Simulation summary

With DFT-r2SCAN, we obtain for Mg2Pd3O8 (C2/m) a square root of the a-axis mean-square displacement of Mg at 298 K of 0.080 Å, an rms displacement of Mg along the b axis at 298 K of 0.074 Å, a root-mean-square displacement of magnesium along the c axis at 298 K of 0.083 Å, a square root of the a-axis mean-square displacement of Pd at 298 K of 0.069 Å, an rms displacement of Pd along the b axis at 298 K of 0.055 Å and a root-mean-square displacement of palladium along the c axis at 298 K of 0.057 Å. With r2SCAN+U, we obtain for ScWO4 (Cmmm) a square root of the a-axis mean-square displacement of O at 298 K of 0.076 Å, an rms displacement of O along the b axis at 298 K of 0.080 Å and a root-mean-square displacement of oxygen along the c axis at 298 K of 0.068 Å. Calculations on Mg2AlTaN4 (Pmn2_1) with DFT-r2SCAN yield a square root of the a-axis mean-square displacement of Mg at 298 K of 0.070 Å, an rms displacement of Mg along the b axis at 298 K of 0.068 Å, a root-mean-square displacement of magnesium along the c axis at 298 K of 0.080 Å, a square root of the a-axis mean-square displacement of Al at 298 K of 0.061 Å, an rms displacement of Al along the b axis at 298 K of 0.063 Å and a root-mean-square displacement of aluminum along the c axis at 298 K of 0.067 Å. With r2SCAN+U, we obtain for Ba3CoTa2O9 (P-3m1) a root-mean-square displacement of barium along the c axis at 298 K of 0.076 Å, a square root of the mean-square displacement (MSD) of Ba along an axis normal to c at 298 K of 0.077 Å, a root-mean-square displacement of cobalt along the c axis at 298 K of 0.071 Å, a square root of the mean-square displacement (MSD) of Co along an axis normal to c at 298 K of 0.067 Å, a root-mean-square displacement of tantalum along the c axis at 298 K of 0.052 Å and a square root of the mean-square displacement (MSD) of Ta along an axis normal to c at 298 K of 0.055 Å. With r2SCAN+U, we obtain for MgFeRhO4 (P4122) a root-mean-square displacement of magnesium along the c axis at 298 K of 0.073 Å, a square root of the mean-square displacement (MSD) of Mg along an axis normal to c at 298 K of 0.073 Å, a root-mean-square displacement of iron along the c axis at 298 K of 0.070 Å, a square root of the mean-square displacement (MSD) of Fe along an axis normal to c at 298 K of 0.071 Å, a root-mean-square displacement of rhodium along the c axis at 298 K of 0.055 Å and a square root of the mean-square displacement (MSD) of Rh along an axis normal to c at 298 K of 0.056 Å. With DFT-r2SCAN, we obtain for paraelectric Sn2P2S6 a square root of the a-axis mean-square displacement of Sn at 298 K of 0.153 Å, an rms displacement of Sn along the b axis at 298 K of 0.176 Å, a root-mean-square displacement of tin along the c axis at 298 K of 0.207 Å, a square root of the a-axis mean-square displacement of P at 298 K of 0.104 Å, an rms displacement of P along the b axis at 298 K of 0.124 Å and a root-mean-square displacement of phosphorus along the c axis at 298 K of 0.132 Å. Calculations on Ca4NF5 (Immm) with DFT-r2SCAN yield a square root of the a-axis mean-square displacement of Ca at 298 K of 0.079 Å, an rms displacement of Ca along the b axis at 298 K of 0.083 Å, a root-mean-square displacement of calcium along the c axis at 298 K of 0.087 Å, a square root of the a-axis mean-square displacement of N at 298 K of 0.074 Å, an rms displacement of N along the b axis at 298 K of 0.079 Å and a root-mean-square displacement of nitrogen along the c axis at 298 K of 0.091 Å. With r2SCAN+rVV10, we obtain for BiSbSe3 (Pnma) a square root of the a-axis mean-square displacement of Se at 298 K of 0.134 Å, an rms displacement of Se along the b axis at 298 K of 0.118 Å and a root-mean-square displacement of selenium along the c axis at 298 K of 0.126 Å. With r2SCAN+U, we obtain for Sr3Mn2O6 (I4/mmm) a root-mean-square displacement of strontium along the c axis at 298 K of 0.071 Å, a square root of the mean-square displacement (MSD) of Sr along an axis normal to c at 298 K of 0.075 Å, a root-mean-square displacement of manganese along the c axis at 298 K of 0.066 Å, a square root of the mean-square displacement (MSD) of Mn along an axis normal to c at 298 K of 0.054 Å, a root-mean-square displacement of oxygen along the c axis at 298 K of 0.091 Å and a square root of the mean-square displacement (MSD) of O along an axis normal to c at 298 K of 0.080 Å. Calculations on Y2WO6 (P2_12_12_1) with DFT-r2SCAN yield a square root of the a-axis mean-square displacement of O at 298 K of 0.085 Å, an rms displacement of O along the b axis at 298 K of 0.085 Å and a root-mean-square displacement of oxygen along the c axis at 298 K of 0.081 Å. With DFT-r2SCAN, we obtain for CaZnOS (Pnma) a square root of the a-axis mean-square displacement of Ca at 298 K of 0.090 Å, an rms displacement of Ca along the b axis at 298 K of 0.086 Å, a root-mean-square displacement of calcium along the c axis at 298 K of 0.098 Å, a square root of the a-axis mean-square displacement of Zn at 298 K of 0.092 Å, an rms displacement of Zn along the b axis at 298 K of 0.097 Å and a root-mean-square displacement of zinc along the c axis at 298 K of 0.091 Å. With DFT-r2SCAN, we obtain for RbNa3Li12Si4O16 (I4/m) a root-mean-square displacement of silicon along the c axis at 298 K of 0.070 Å, a square root of the mean-square displacement (MSD) of Si along an axis normal to c at 298 K of 0.070 Å, a root-mean-square displacement of oxygen along the c axis at 298 K of 0.086 Å and a square root of the mean-square displacement (MSD) of O along an axis normal to c at 298 K of 0.093 Å. Calculations on Ba2SrF8 (C2/m) with DFT-r2SCAN yield a square root of the a-axis mean-square displacement of Ba at 298 K of 0.105 Å, an rms displacement of Ba along the b axis at 298 K of 0.093 Å, a root-mean-square displacement of barium along the c axis at 298 K of 0.096 Å, a square root of the a-axis mean-square displacement of Sr at 298 K of 0.092 Å, an rms displacement of Sr along the b axis at 298 K of 0.114 Å and a root-mean-square displacement of strontium along the c axis at 298 K of 0.097 Å. Calculations on RbKNa2S2 (P4mm) with r2SCAN+rVV10 yield a root-mean-square displacement of rubidium along the c axis at 298 K of 0.137 Å, a square root of the mean-square displacement (MSD) of Rb along an axis normal to c at 298 K of 0.144 Å, a root-mean-square displacement of potassium along the c axis at 298 K of 0.151 Å, a square root of the mean-square displacement (MSD) of K along an axis normal to c at 298 K of 0.170 Å, a root-mean-square displacement of sodium along the c axis at 298 K of 0.140 Å and a square root of the mean-square displacement (MSD) of Na along an axis normal to c at 298 K of 0.127 Å. With r2SCAN+rVV10, we obtain for LiGaI3 (P2_1/m) a square root of the a-axis mean-square displacement of I at 298 K of 0.149 Å, an rms displacement of I along the b axis at 298 K of 0.159 Å and a root-mean-square displacement of iodine along the c axis at 298 K of 0.166 Å. With r2SCAN+U, we obtain for denningite-type MnTe2O5 a root-mean-square displacement of manganese along the c axis at 298 K of 0.078 Å, a square root of the mean-square displacement (MSD) of Mn along an axis normal to c at 298 K of 0.168 Å, a root-mean-square displacement of tellurium along the c axis at 298 K of 0.087 Å, a square root of the mean-square displacement (MSD) of Te along an axis normal to c at 298 K of 0.095 Å, a root-mean-square displacement of oxygen along the c axis at 298 K of 0.094 Å and a square root of the mean-square displacement (MSD) of O along an axis normal to c at 298 K of 0.119 Å. With r2SCAN+rVV10, we obtain for NbOBr2 (C2) a square root of the a-axis mean-square displacement of Nb at 298 K of 0.101 Å, an rms displacement of Nb along the b axis at 298 K of 0.065 Å, a root-mean-square displacement of niobium along the c axis at 298 K of 0.087 Å, a square root of the a-axis mean-square displacement of O at 298 K of 0.134 Å, an rms displacement of O along the b axis at 298 K of 0.068 Å and a root-mean-square displacement of oxygen along the c axis at 298 K of 0.118 Å. With DFT-r2SCAN, we obtain for Pb2(BO3)Br (P321) a root-mean-square displacement of bromine along the c axis at 298 K of 0.150 Å and a square root of the mean-square displacement (MSD) of Br along an axis normal to c at 298 K of 0.186 Å. Calculations on NaGaGe2O6 clinopyroxene with DFT-r2SCAN yield a square root of the a-axis mean-square displacement of Na at 298 K of 0.132 Å, an rms displacement of Na along the b axis at 298 K of 0.099 Å, a root-mean-square displacement of sodium along the c axis at 298 K of 0.118 Å, a square root of the a-axis mean-square displacement of Ga at 298 K of 0.069 Å, an rms displacement of Ga along the b axis at 298 K of 0.072 Å and a root-mean-square displacement of gallium along the c axis at 298 K of 0.069 Å. Calculations on CaMg2ZnF8 (Cmmm) with DFT-r2SCAN yield a square root of the a-axis mean-square displacement of Zn at 298 K of 0.086 Å, an rms displacement of Zn along the b axis at 298 K of 0.093 Å, a root-mean-square displacement of zinc along the c axis at 298 K of 0.075 Å, a square root of the a-axis mean-square displacement of F at 298 K of 0.112 Å, an rms displacement of F along the b axis at 298 K of 0.119 Å and a root-mean-square displacement of fluorine along the c axis at 298 K of 0.095 Å. With r2SCAN+U, we obtain for NiVF6 (P-1) a square root of the a-axis mean-square displacement of F at 298 K of 0.109 Å, an rms displacement of F along the b axis at 298 K of 0.110 Å and a root-mean-square displacement of fluorine along the c axis at 298 K of 0.110 Å. Calculations on BaCaGe (P4/nmm) with DFT-r2SCAN yield a root-mean-square displacement of barium along the c axis at 298 K of 0.119 Å, a square root of the mean-square displacement (MSD) of Ba along an axis normal to c at 298 K of 0.162 Å, a root-mean-square displacement of calcium along the c axis at 298 K of 0.126 Å, a square root of the mean-square displacement (MSD) of Ca along an axis normal to c at 298 K of 0.107 Å, a root-mean-square displacement of germanium along the c axis at 298 K of 0.109 Å and a square root of the mean-square displacement (MSD) of Ge along an axis normal to c at 298 K of 0.116 Å. Calculations on CaTi2O4 (Cmcm) with r2SCAN+U yield a square root of the a-axis mean-square displacement of O at 298 K of 0.070 Å, an rms displacement of O along the b axis at 298 K of 0.071 Å and a root-mean-square displacement of oxygen along the c axis at 298 K of 0.072 Å. With r2SCAN+rVV10, we obtain for TiGeTe6 (C2/m) a square root of the a-axis mean-square displacement of Te at 298 K of 0.134 Å, an rms displacement of Te along the b axis at 298 K of 0.103 Å and a root-mean-square displacement of tellurium along the c axis at 298 K of 0.126 Å. Calculations on Sr2Sn(OH)8 (P2_1/c) with DFT-r2SCAN yield a square root of the a-axis mean-square displacement of Sr at 298 K of 0.094 Å, an rms displacement of Sr along the b axis at 298 K of 0.095 Å, a root-mean-square displacement of strontium along the c axis at 298 K of 0.088 Å, a square root of the a-axis mean-square displacement of Sn at 298 K of 0.080 Å, an rms displacement of Sn along the b axis at 298 K of 0.079 Å and a root-mean-square displacement of tin along the c axis at 298 K of 0.076 Å. Calculations on SrZn2N2 (P-3m1) with DFT-r2SCAN yield a root-mean-square displacement of strontium along the c axis at 298 K of 0.080 Å, a square root of the mean-square displacement (MSD) of Sr along an axis normal to c at 298 K of 0.070 Å, a root-mean-square displacement of zinc along the c axis at 298 K of 0.076 Å, a square root of the mean-square displacement (MSD) of Zn along an axis normal to c at 298 K of 0.081 Å, a root-mean-square displacement of nitrogen along the c axis at 298 K of 0.077 Å and a square root of the mean-square displacement (MSD) of N along an axis normal to c at 298 K of 0.071 Å. Calculations on KLi6TaO6 (R-3m) with DFT-r2SCAN yield a root-mean-square displacement of potassium along the c axis at 298 K of 0.135 Å, a square root of the mean-square displacement (MSD) of K along an axis normal to c at 298 K of 0.115 Å, a root-mean-square displacement of lithium along the c axis at 298 K of 0.092 Å, a square root of the mean-square displacement (MSD) of Li along an axis normal to c at 298 K of 0.099 Å, a root-mean-square displacement of tantalum along the c axis at 298 K of 0.057 Å and a square root of the mean-square displacement (MSD) of Ta along an axis normal to c at 298 K of 0.063 Å. With r2SCAN+rVV10, we obtain for Bi2Se3 (P-3m1) a root-mean-square displacement of bismuth along the c axis at 298 K of 0.129 Å, a square root of the mean-square displacement (MSD) of Bi along an axis normal to c at 298 K of 0.102 Å, a root-mean-square displacement of selenium along the c axis at 298 K of 0.114 Å and a square root of the mean-square displacement (MSD) of Se along an axis normal to c at 298 K of 0.101 Å. With r2SCAN+rVV10, we obtain for K2B2Se7 (C2/c) a square root of the a-axis mean-square displacement of K at 298 K of 0.184 Å, an rms displacement of K along the b axis at 298 K of 0.166 Å, a root-mean-square displacement of potassium along the c axis at 298 K of 0.165 Å, a square root of the a-axis mean-square displacement of B at 298 K of 0.131 Å, an rms displacement of B along the b axis at 298 K of 0.133 Å and a root-mean-square displacement of boron along the c axis at 298 K of 0.136 Å. With DFT-r2SCAN, we obtain for SnIrS (P21/c) a square root of the a-axis mean-square displacement of S at 298 K of 0.070 Å, an rms displacement of S along the b axis at 298 K of 0.068 Å and a root-mean-square displacement of sulfur along the c axis at 298 K of 0.070 Å. Calculations on InAsO4 (Pnma) with DFT-r2SCAN yield a square root of the a-axis mean-square displacement of O at 298 K of 0.098 Å, an rms displacement of O along the b axis at 298 K of 0.086 Å and a root-mean-square displacement of oxygen along the c axis at 298 K of 0.099 Å. Calculations on FeC4O4·2H2O (R-3) with r2SCAN+U+rVV10 yield a root-mean-square displacement of iron along the c axis at 298 K of 0.104 Å, a square root of the mean-square displacement (MSD) of Fe along an axis normal to c at 298 K of 0.105 Å, a root-mean-square displacement of hydrogen along the c axis at 298 K of 0.174 Å, a square root of the mean-square displacement (MSD) of H along an axis normal to c at 298 K of 0.187 Å, a root-mean-square displacement of carbon along the c axis at 298 K of 0.131 Å and a square root of the mean-square displacement (MSD) of C along an axis normal to c at 298 K of 0.139 Å.